Calculated properties

Within r2SCAN, an O atom (bonded to 2 In and 1 Ga; 2.35 Å from the defect) at an O vacancy (charge 0; the missing O was bonded to 2 In, 1 Ga and 1 Zn; nearest metals Zn at 1.6 Å, Ga at 1.7 Å, In at 2.4 Å, In at 2.6 Å and In at 3.5 Å) in amorphous oxide with a metal composition of In:Ga:Zn = 2:3:1 (remark: such values missed their lab check; a learned potential made the glass) is found to have an electric quadrupole coupling constant C_Q of the O-17 nucleus of 5.17 MHz and an EFG tensor asymmetry of 0.39. Within HSE06 on r²SCAN geometries, an O atom (bonded to 1 In, 1 Ga and 2 Zn; 2.74 Å from the defect) at an O vacancy holding two H (charge 0; as two H on metals; the missing O was bonded to 2 In and 2 Zn; nearest metals Zn at 1.8 Å, In at 2.2 Å, In at 2.4 Å, Zn at 2.6 Å and Ga at 3.3 Å) in amorphous oxide with a metal composition of In:Ga:Zn = 1:1:2 (remark: such values missed their lab check; a learned potential made the glass) is found to have an electric quadrupole coupling constant C_Q of the O-17 nucleus of -1.45 MHz. An O atom (bonded to 3 Ga; to 1 In and 2 Ga without the defect; 3.00 Å from the defect) at an O vacancy (charge 0; the missing O was bonded to 3 Ga; nearest metals Ga at 1.5 Å, Ga at 1.5 Å, Ga at 2.4 Å, Ga at 3.0 Å and Ga at 3.0 Å) in amorphous In-Ga-O with In:Ga = 1:2 was studied in r2SCAN (remark: such values missed their lab check; a learned potential made the glass), where its electric quadrupole coupling constant C_Q of the O-17 nucleus equals -5.40 MHz and its EFG tensor asymmetry equals 0.73. An O atom (bonded to 2 In and 2 Zn at 2.08 to 2.36 Å) in amorphous In-Zn-O with In:Zn = 5:1 (undefected host, quenched structure no. 3) was studied in r²SCAN with semicore states (remark: such values missed their lab check; a learned potential made the glass), where its electric quadrupole coupling constant C_Q of the O-17 nucleus equals -2.87 MHz. Within LAK on r²SCAN geometries, an O atom (bonded to 3 In and 1 Ga at 1.93 to 2.26 Å) in amorphous In-Ga-O with In:Ga = 2:1 (undefected host, quenched structure no. 3) (remark: such values missed their lab check; a learned potential made the glass) is found to have an electric quadrupole coupling constant C_Q of the O-17 nucleus of 2.75 MHz. Within HSE06 on r²SCAN geometries, an O atom (bonded to 2 In and 2 Zn; to 3 In without the defect; 2.61 Å from the defect) at an O vacancy with one H 2.3 Å away (charge -1; as H on metal; the missing O was bonded to 3 In and 1 Ga; the metals nearest to the vacant site are In at 1.9 Å, In at 1.9 Å, Ga at 2.1 Å, In at 2.6 Å and Ga at 3.6 Å) in amorphous InGaZnO4 (remark: such values missed their lab check; a learned potential made the glass; it may ionize in a larger cell; metals trap two of the electrons, and in HSE06 such forms are almost never as stable as charge +1) is found to have an electric quadrupole coupling constant C_Q of the O-17 nucleus of 5.58 MHz. Within LAK on r²SCAN geometries, an O atom (bonded to 4 Zn at 1.88 to 2.26 Å) in amorphous oxide with a metal composition of In:Ga:Zn = 5:1:6 (undefected host, quenched structure no. 5) (remark: such values missed their lab check; a learned potential made the glass) is found to have an electric quadrupole coupling constant C_Q of the O-17 nucleus of 2.31 MHz. An O atom (bonded to 3 Ga; 3.93 Å from the defect) at an O vacancy (charge +2; the missing O was bonded to 1 In and 2 Ga; nearest metals Ga at 2.1 Å, In at 2.3 Å, Ga at 2.4 Å, Ga at 3.0 Å and In at 3.5 Å) in amorphous In-Ga oxide (In:Ga = 1:1) was studied in r2SCAN (remark: such values missed their lab check; a learned potential made the glass), where its electric quadrupole coupling constant C_Q of the O-17 nucleus equals 5.57 MHz and its EFG tensor asymmetry equals 0.48. Within HSE06 on r²SCAN geometries, an O atom (bonded to 2 Ga and 1 Zn; 2.53 Å from the defect) at an O vacancy holding one H (charge -1; as H on metal; the missing O was bonded to 2 Ga and 1 Zn; nearest metals Ga at 1.4 Å, Ga at 2.1 Å, Zn at 2.6 Å, Ga at 2.9 Å and Ga at 3.1 Å) in amorphous oxide with a metal composition of In:Ga:Zn = 1:2:1 (remark: such values missed their lab check; a learned potential made the glass; it may ionize in a larger cell; metals trap two of the electrons, and in HSE06 such forms are almost never as stable as charge +1) is found to have an electric quadrupole coupling constant C_Q of the O-17 nucleus of 5.24 MHz. An O atom (bonded to 3 In and 1 Ga; 3.06 Å from the defect) at interstitial H (charge +1; as a hydroxyl; nearest metals Ga at 2.4 Å, Zn at 2.6 Å, Zn at 2.7 Å, In at 2.7 Å and Ga at 3.0 Å) in amorphous oxide with a metal composition of In:Ga:Zn = 2:1:3 was studied in r2SCAN (remark: such values missed their lab check; a learned potential made the glass), where its electric quadrupole coupling constant C_Q of the O-17 nucleus equals 3.52 MHz and its EFG tensor asymmetry equals 0.48. An O atom (bonded to 3 Ga; 2.96 Å from the defect) at interstitial H (charge -1; as H on metal; nearest metals Ga at 1.6 Å, In at 2.3 Å, Ga at 3.0 Å, In at 3.1 Å and Ga at 3.2 Å) in amorphous In-Ga-O with In:Ga = 1:5 was studied in HSE06 on r²SCAN geometries (remark: such values missed their lab check; a learned potential made the glass; usually not the lowest form at this charge), where its electric quadrupole coupling constant C_Q of the O-17 nucleus equals 5.50 MHz. Within r²SCAN with semicore states, an O atom (bonded to 3 Ga at 1.84 to 1.96 Å) in amorphous Ga-Zn-O with Ga:Zn = 5:1 (undefected host, quenched structure no. 4) (remark: such values missed their lab check; a learned potential made the glass) is found to have an electric quadrupole coupling constant C_Q of the O-17 nucleus of 5.33 MHz.